Computed values

MgZnIn2As2Se2 (space group Pm) by SOGGA → volume 26.2 Å^3/atom
trigonal Cd2Mg3O8Zn3 (space group P3m1, No. 156), neutral O-site vacancy (site 6 of 8), supercell size: 64 atoms by DFT-HSE06 → average nearest-neighbor outward relaxation at the defect site -0.117 Å, largest displacement magnitude among host-lattice atoms 0.263 Å
orthorhombic Mo6Nb5Ti (space group Immm, No. 71) by DFT-r2SCAN → volume 16.5 Å^3/atom
diamond cubic Si(311), d_slab = 16.4 Å, hydrogen termination by DFT-r2SCAN → surface energy referenced to the bulk and molecular H2 0.397 J/m2
orthorhombic Co3Si(110) (space group Cmcm, No. 63), 14.2 Å slab by DFT-r2SCAN → net magnetization 0.92 μB per atom
tetragonal N5ScZr4(110) (space group I4/m, No. 87), 10.1 Å slab by DFT (LDA) (remark: doubtful: it includes the strain energy of another functional's geometry) → specific surface energy 2.66 J/m2
tetragonal ClLi(101) (space group P4_2/mnm, No. 136), 10.1 Å slab by DFT-r2SCAN → specific surface energy 0.28 J/m2
cubic CaO4Rh3 (space group Pm-3n, No. 223) by revTPSS → density of states N(E) averaged over approximately E_F ± 0.4 eV 0.887 states/eV per atom